With HSE06, we obtain for the neutral Gd_{Sr} defect in SrGd2O4 [Fd-3m] (28-atom cell) a calculated maximum gap around the Fermi energy of 4.496 eV and a calculated HOMO-LUMO gap of 0.000 eV.
Calculations on In2Al6SnSb7 [Imm2] (far pair) with r2SCAN+SOC (remark: doubtful: it includes the strain energy of another functional's geometry) yield a pair binding energy (negative = bound) of -0.150 eV.
With PBEsol, we obtain for the In_{Sn} defect (site 3 of 3) in Sn5BiSe6 [C2/m] (1 in 20) a DOS within ~0.4 eV of EF of 0.284 states/eV per atom.
Calculations on the neutral V_{As} defect (site 3 of 5) in In2Ga4PAs5 [Cm] (36-atom cell) with r2SCAN0 (remark: doubtful) yield a net μ_spin per cell of 0.500 μ_B and a largest local spin magnetic moment μ_spin of 0.084 μ_B.